When a surface W atom (bonded to 10 W, and to O of the adsorbate; 0.1 Å above the adsorbate-free surface's top heavy atom) beside intact adsorbed RuCpEt(CO)2 on clean W(110) (surface coverage 0.88 nm⁻²) is calculated with r2SCAN+rVV10, the shortest W–W bond is 2.69 angstrom, the longest W–W bond length is 3.21 angstrom and the W–O bond length to the adsorbate is 2.24 angstrom.